{"formula": "α-cristobalite SiO2(101) surface with 4.9 single silanol groups/nm²", "case": "reaction Ga-O-H* + TiCl4 → Ga-O-TiCl3* + HCl (next cycle's ligand exchange; following O-H* + GaMe3 → O-GaMe2* + CH4 and then O-GaMe2* + H2O → O-GaMe(OH)* + CH4 and then O-GaMe(OH)* + H2O → O-Ga(OH)2* + CH4; the grafted Ga is bonded to one O and one OH of the surface), lateral cell size 1.63 nm²", "xc": "transition-state theory on rev-vdW-DF2//r²SCAN+rVV10", "remark": "r2SCAN+rVV10 missed its lab check on barriers; the starting surface has a lower form", "log10 reaction rate (s⁻¹ per free site, from the gas, 1 Torr, 300 °C)": 4.0, "log10 reaction rate (s⁻¹ per free site, from the gas, 1 Torr, 400 °C)": 3.5, "log10 of the rate constant (s⁻¹) for reaction from the adsorbed state at 100 °C": 6.6, "log10 of the rate constant (s⁻¹) for reaction from the adsorbed state at 200 °C": 8.1, "log10 of the rate constant (s⁻¹) for reaction from the adsorbed state at 300 °C": 9.0, "log10 of the rate constant (s⁻¹) for reaction from the adsorbed state at 400 °C": 9.7}